Ag2HgBr2I2 in P1 (biaxially strained by +1.5% in the (010) plane) was studied in PBEsol+D3(BJ), where its calculated Eg^dir equals 1.166 eV. Within DFT-r2SCAN, Au4AgSn3 in Pmm2 (+2% [001] uniaxial strain, lateral dimensions fixed) is found to have a lowest q = 0 optical phonon frequency ν_opt (minus sign if imaginary) of 28.09 cm⁻¹. SrNiF6 in R-3m (biaxially strained by -3% in the (11-20) plane) was studied in DFT-PBEsol, where its lowest q = 0 optical phonon frequency ν_opt (minus sign if imaginary) equals -50.43 cm⁻¹, its mean electronic dielectric constant ε∞ equals 3.427 and its direction-averaged n(0) equals 1.851. Pd2Ga2Ge in P-3m1 was studied in DFT-HSE06, where its V/N equals 16.6 Å³/atom.